antifluorite Ir2P, relaxed using the r2SCAN functional / HSE06 + Boltzmann transport with a constant mean free path (remark: not checked against measurements; the lattice has imaginary phonons at 295 K in one or more functionals) / transverse orbital magnetoresistance Δρ/ρ (averaged over three axes, with field times mean free path at 100 T nm) 0.45 % / transverse orbital magnetoresistance Δρ/ρ (averaged over three axes, with field times mean free path at 1000 T nm) 15 % / longitudinal orbital magnetoresistance Δρ/ρ (averaged over three axes, with field times mean free path at 100 T nm) 0.13 % / longitudinal orbital magnetoresistance Δρ/ρ (averaged over three axes, with field times mean free path at 1000 T nm) 3.0 %
Pd5Bi2 in C2/m, r2SCAN structure, axes b < c < a / PBEsol + Boltzmann transport with a constant mean free path (remark: not checked against measurements) / transverse orbital magnetoresistance Δρ/ρ (averaged over three axes, with field times mean free path at 100 T nm) 4.0 % / transverse orbital magnetoresistance Δρ/ρ (averaged over three axes, with field times mean free path at 1000 T nm) 76 % / longitudinal orbital magnetoresistance Δρ/ρ (averaged over three axes, with field times mean free path at 100 T nm) 2.3 % / longitudinal orbital magnetoresistance Δρ/ρ (averaged over three axes, with field times mean free path at 1000 T nm) 33 %
A15 Nb3Bi, relaxed using the r2SCAN functional / HSE06 + Boltzmann transport with a constant mean free path (remark: not checked against measurements) / transverse orbital magnetoresistance Δρ/ρ (averaged over three axes, with field times mean free path at 100 T nm) 7.9 % / transverse orbital magnetoresistance Δρ/ρ (averaged over three axes, with field times mean free path at 1000 T nm) 140 % / longitudinal orbital magnetoresistance Δρ/ρ (averaged over three axes, with field times mean free path at 100 T nm) 3.1 % / longitudinal orbital magnetoresistance Δρ/ρ (averaged over three axes, with field times mean free path at 1000 T nm) 31 %
cubic NiAs2, relaxed using the r2SCAN functional / r2SCAN + spin-orbit coupling + Boltzmann transport with a constant mean free path (remark: not checked against measurements) / transverse orbital magnetoresistance Δρ/ρ (averaged over three axes, with field times mean free path at 100 T nm) 2.9 % / transverse orbital magnetoresistance Δρ/ρ (averaged over three axes, with field times mean free path at 1000 T nm) 120 % / longitudinal orbital magnetoresistance Δρ/ρ (averaged over three axes, with field times mean free path at 100 T nm) 0.42 % / longitudinal orbital magnetoresistance Δρ/ρ (averaged over three axes, with field times mean free path at 1000 T nm) 4.9 %
LaOs2Si2 in I4/mmm, tetragonal, relaxed using the r2SCAN functional / LAK + Boltzmann transport with a constant mean free path (remark: not checked against measurements) / transverse orbital magnetoresistance Δρ/ρ (averaged over three axes, with field times mean free path at 100 T nm) 0.70 % / transverse orbital magnetoresistance Δρ/ρ (averaged over three axes, with field times mean free path at 1000 T nm) 20 % / longitudinal orbital magnetoresistance Δρ/ρ (averaged over three axes, with field times mean free path at 100 T nm) 0.19 % / longitudinal orbital magnetoresistance Δρ/ρ (averaged over three axes, with field times mean free path at 1000 T nm) 3.5 %
Mg2Rh in I4/mmm, r2SCAN structure / LAK + Boltzmann transport with a constant mean free path (remark: not checked against measurements) / transverse orbital magnetoresistance Δρ/ρ (averaged over three axes, with field times mean free path at 100 T nm) 0.43 % / transverse orbital magnetoresistance Δρ/ρ (averaged over three axes, with field times mean free path at 1000 T nm) 17 % / longitudinal orbital magnetoresistance Δρ/ρ (averaged over three axes, with field times mean free path at 100 T nm) 0.18 % / longitudinal orbital magnetoresistance Δρ/ρ (averaged over three axes, with field times mean free path at 1000 T nm) 8.7 %
Heusler Ni2CuSb, relaxed using the r2SCAN functional / r2SCAN + spin-orbit coupling + Boltzmann transport with a constant mean free path (remark: not checked against measurements; the lattice has imaginary phonons at 295 K in one or more functionals) / transverse orbital magnetoresistance Δρ/ρ (averaged over three axes, with field times mean free path at 100 T nm) 0.39 % / transverse orbital magnetoresistance Δρ/ρ (averaged over three axes, with field times mean free path at 1000 T nm) 13 % / longitudinal orbital magnetoresistance Δρ/ρ (averaged over three axes, with field times mean free path at 100 T nm) 0.18 % / longitudinal orbital magnetoresistance Δρ/ρ (averaged over three axes, with field times mean free path at 1000 T nm) 6.9 %
Chevrel-phase Mo3S4, relaxed using the r2SCAN functional / HSE06 + Boltzmann transport with a constant mean free path (remark: not checked against measurements) / transverse orbital magnetoresistance Δρ/ρ (averaged over three axes, with field times mean free path at 100 T nm) 2.6 % / transverse orbital magnetoresistance Δρ/ρ (averaged over three axes, with field times mean free path at 1000 T nm) 70 % / longitudinal orbital magnetoresistance Δρ/ρ (averaged over three axes, with field times mean free path at 100 T nm) 1.3 % / longitudinal orbital magnetoresistance Δρ/ρ (averaged over three axes, with field times mean free path at 1000 T nm) 29 %
WTe2 in Pmn21, r2SCAN structure, axes a < b < c / LAK + Boltzmann transport with a constant mean free path (remark: not checked against measurements; without dispersion, so weakly bound layers or chains may lie too far apart; its Fermi surface is small, so slight doping could change this greatly) / transverse orbital magnetoresistance Δρ/ρ (averaged over three axes, with field times mean free path at 100 T nm) 4.0 % / transverse orbital magnetoresistance Δρ/ρ (averaged over three axes, with field times mean free path at 1000 T nm) 170 % / longitudinal orbital magnetoresistance Δρ/ρ (averaged over three axes, with field times mean free path at 100 T nm) 1.3 % / longitudinal orbital magnetoresistance Δρ/ρ (averaged over three axes, with field times mean free path at 1000 T nm) 13 %
Hf5NiSb3 in P63/mcm, r2SCAN structure / PBEsol + Boltzmann transport with a constant mean free path (remark: not checked against measurements) / transverse orbital magnetoresistance Δρ/ρ (averaged over three axes, with field times mean free path at 100 T nm) 3.7 % / transverse orbital magnetoresistance Δρ/ρ (averaged over three axes, with field times mean free path at 1000 T nm) 94 % / longitudinal orbital magnetoresistance Δρ/ρ (averaged over three axes, with field times mean free path at 100 T nm) 1.8 % / longitudinal orbital magnetoresistance Δρ/ρ (averaged over three axes, with field times mean free path at 1000 T nm) 26 %
face-centered cubic Pb, relaxed using the r2SCAN functional / r2SCAN + Boltzmann transport with a constant mean free path (remark: not checked against measurements) / transverse orbital magnetoresistance Δρ/ρ (averaged over three axes, with field times mean free path at 100 T nm) 0.28 % / transverse orbital magnetoresistance Δρ/ρ (averaged over three axes, with field times mean free path at 1000 T nm) 16 % / longitudinal orbital magnetoresistance Δρ/ρ (averaged over three axes, with field times mean free path at 100 T nm) 0.17 % / longitudinal orbital magnetoresistance Δρ/ρ (averaged over three axes, with field times mean free path at 1000 T nm) 11 %
δ-ZrH2 in Fm-3m, cubic, relaxed using the r2SCAN functional / r2SCAN + spin-orbit coupling + Boltzmann transport with a constant mean free path (remark: not checked against measurements; the lattice has imaginary phonons at 295 K in one or more functionals) / transverse orbital magnetoresistance Δρ/ρ (averaged over three axes, with field times mean free path at 100 T nm) 0.55 % / transverse orbital magnetoresistance Δρ/ρ (averaged over three axes, with field times mean free path at 1000 T nm) 31 % / longitudinal orbital magnetoresistance Δρ/ρ (averaged over three axes, with field times mean free path at 100 T nm) 0.30 % / longitudinal orbital magnetoresistance Δρ/ρ (averaged over three axes, with field times mean free path at 1000 T nm) 11 %
SnP3 in R-3m, r2SCAN structure / HSE06 + Boltzmann transport with a constant mean free path (remark: not checked against measurements) / transverse orbital magnetoresistance Δρ/ρ (averaged over three axes, with field times mean free path at 100 T nm) 0.46 % / transverse orbital magnetoresistance Δρ/ρ (averaged over three axes, with field times mean free path at 1000 T nm) 20 % / longitudinal orbital magnetoresistance Δρ/ρ (averaged over three axes, with field times mean free path at 100 T nm) 0.28 % / longitudinal orbital magnetoresistance Δρ/ρ (averaged over three axes, with field times mean free path at 1000 T nm) 14 %
Zr2TlC MAX phase, relaxed using the r2SCAN functional / r2SCAN + Boltzmann transport with a constant mean free path (remark: not checked against measurements) / transverse orbital magnetoresistance Δρ/ρ (averaged over three axes, with field times mean free path at 100 T nm) 2.2 % / transverse orbital magnetoresistance Δρ/ρ (averaged over three axes, with field times mean free path at 1000 T nm) 44 % / longitudinal orbital magnetoresistance Δρ/ρ (averaged over three axes, with field times mean free path at 100 T nm) 0.48 % / longitudinal orbital magnetoresistance Δρ/ρ (averaged over three axes, with field times mean free path at 1000 T nm) 7.5 %
D019 Ni3Sn, relaxed using the r2SCAN functional / r2SCAN + Boltzmann transport with a constant mean free path (remark: not checked against measurements) / transverse orbital magnetoresistance Δρ/ρ (averaged over three axes, with field times mean free path at 100 T nm) 1.2 % / transverse orbital magnetoresistance Δρ/ρ (averaged over three axes, with field times mean free path at 1000 T nm) 32 % / longitudinal orbital magnetoresistance Δρ/ρ (averaged over three axes, with field times mean free path at 100 T nm) 0.63 % / longitudinal orbital magnetoresistance Δρ/ρ (averaged over three axes, with field times mean free path at 1000 T nm) 14 %
YCoGa5 in P4/mmm, tetragonal, relaxed using the r2SCAN functional / PBEsol + Boltzmann transport with a constant mean free path (remark: not checked against measurements) / transverse orbital magnetoresistance Δρ/ρ (averaged over three axes, with field times mean free path at 100 T nm) 1.3 % / transverse orbital magnetoresistance Δρ/ρ (averaged over three axes, with field times mean free path at 1000 T nm) 37 % / longitudinal orbital magnetoresistance Δρ/ρ (averaged over three axes, with field times mean free path at 100 T nm) 0.42 % / longitudinal orbital magnetoresistance Δρ/ρ (averaged over three axes, with field times mean free path at 1000 T nm) 9.0 %
Y5Pd2In4 in Pbam, orthorhombic, r2SCAN-optimized geometry with lattice parameters c < a < b / LAK + Boltzmann transport with a constant mean free path (remark: not checked against measurements) / transverse orbital magnetoresistance Δρ/ρ (averaged over three axes, with field times mean free path at 100 T nm) 3.4 % / transverse orbital magnetoresistance Δρ/ρ (averaged over three axes, with field times mean free path at 1000 T nm) 73 % / longitudinal orbital magnetoresistance Δρ/ρ (averaged over three axes, with field times mean free path at 100 T nm) 1.4 % / longitudinal orbital magnetoresistance Δρ/ρ (averaged over three axes, with field times mean free path at 1000 T nm) 19 %
TiPt8 in I4/mmm, r2SCAN structure / PBEsol + Boltzmann transport with a constant mean free path (remark: not checked against measurements) / transverse orbital magnetoresistance Δρ/ρ (averaged over three axes, with field times mean free path at 100 T nm) 3.1 % / transverse orbital magnetoresistance Δρ/ρ (averaged over three axes, with field times mean free path at 1000 T nm) 61 % / longitudinal orbital magnetoresistance Δρ/ρ (averaged over three axes, with field times mean free path at 100 T nm) 1.4 % / longitudinal orbital magnetoresistance Δρ/ρ (averaged over three axes, with field times mean free path at 1000 T nm) 16 %
LaNi2Sn2 in I4/mmm, tetragonal, relaxed using the r2SCAN functional / LAK + Boltzmann transport with a constant mean free path (remark: not checked against measurements) / transverse orbital magnetoresistance Δρ/ρ (averaged over three axes, with field times mean free path at 100 T nm) 0.95 % / transverse orbital magnetoresistance Δρ/ρ (averaged over three axes, with field times mean free path at 1000 T nm) 21 % / longitudinal orbital magnetoresistance Δρ/ρ (averaged over three axes, with field times mean free path at 100 T nm) 0.36 % / longitudinal orbital magnetoresistance Δρ/ρ (averaged over three axes, with field times mean free path at 1000 T nm) 8.6 %
SrPd2Bi2 in P21/m, monoclinic, relaxed using the r2SCAN functional, b the shortest axis and c the longest / PBEsol + Boltzmann transport with a constant mean free path (remark: not checked against measurements; without dispersion, so weakly bound layers or chains may lie too far apart) / transverse orbital magnetoresistance Δρ/ρ (averaged over three axes, with field times mean free path at 100 T nm) 3.5 % / transverse orbital magnetoresistance Δρ/ρ (averaged over three axes, with field times mean free path at 1000 T nm) 63 % / longitudinal orbital magnetoresistance Δρ/ρ (averaged over three axes, with field times mean free path at 100 T nm) 1.9 % / longitudinal orbital magnetoresistance Δρ/ρ (averaged over three axes, with field times mean free path at 1000 T nm) 24 %
LaNiSn2 in Cmcm, orthorhombic, relaxed using the r2SCAN functional, a the shortest axis and b the longest / r2SCAN + spin-orbit coupling + Boltzmann transport with a constant mean free path (remark: not checked against measurements) / transverse orbital magnetoresistance Δρ/ρ (averaged over three axes, with field times mean free path at 100 T nm) 1.9 % / transverse orbital magnetoresistance Δρ/ρ (averaged over three axes, with field times mean free path at 1000 T nm) 47 % / longitudinal orbital magnetoresistance Δρ/ρ (averaged over three axes, with field times mean free path at 100 T nm) 0.80 % / longitudinal orbital magnetoresistance Δρ/ρ (averaged over three axes, with field times mean free path at 1000 T nm) 16 %
La2Zn17 in R-3m, r2SCAN structure / r2SCAN + Boltzmann transport with a constant mean free path (remark: not checked against measurements) / transverse orbital magnetoresistance Δρ/ρ (averaged over three axes, with field times mean free path at 100 T nm) 4.1 % / transverse orbital magnetoresistance Δρ/ρ (averaged over three axes, with field times mean free path at 1000 T nm) 100 % / longitudinal orbital magnetoresistance Δρ/ρ (averaged over three axes, with field times mean free path at 100 T nm) 2.1 % / longitudinal orbital magnetoresistance Δρ/ρ (averaged over three axes, with field times mean free path at 1000 T nm) 28 %
IrGa2 in Cmcm, orthorhombic, relaxed using the r2SCAN functional, a the shortest axis and b the longest / LAK + Boltzmann transport with a constant mean free path (remark: not checked against measurements) / transverse orbital magnetoresistance Δρ/ρ (averaged over three axes, with field times mean free path at 100 T nm) 0.54 % / transverse orbital magnetoresistance Δρ/ρ (averaged over three axes, with field times mean free path at 1000 T nm) 22 % / longitudinal orbital magnetoresistance Δρ/ρ (averaged over three axes, with field times mean free path at 100 T nm) 0.21 % / longitudinal orbital magnetoresistance Δρ/ρ (averaged over three axes, with field times mean free path at 1000 T nm) 7.6 %
TiSnSb in Fddd, orthorhombic, r2SCAN-relaxed structure, a < b < c / LAK + Boltzmann transport with a constant mean free path (remark: not checked against measurements) / transverse orbital magnetoresistance Δρ/ρ (averaged over three axes, with field times mean free path at 100 T nm) 2.2 % / transverse orbital magnetoresistance Δρ/ρ (averaged over three axes, with field times mean free path at 1000 T nm) 53 % / longitudinal orbital magnetoresistance Δρ/ρ (averaged over three axes, with field times mean free path at 100 T nm) 0.95 % / longitudinal orbital magnetoresistance Δρ/ρ (averaged over three axes, with field times mean free path at 1000 T nm) 18 %